Calculated properties

Within r2SCAN, CaCu2SiS4 in I-42m (+1.6% uniaxial strain along [100], other dimensions held) is found to have a total (electronic + ionic) dielectric constant of 10.1.